CoIrW₂ in P4/mmm, #123 by GGA-PBEsol → density of states within about 0.2 eV of the Fermi energy 0.599 states/eV per atom, average Fermi velocity 5.073 10⁵ m/s, G_VRH 172.0 GPa, Young's modulus E in the Hill approximation 440.0 GPa, single-crystal elastic constant C11 663.7 GPa, single-crystal elastic constant C12 104.2 GPa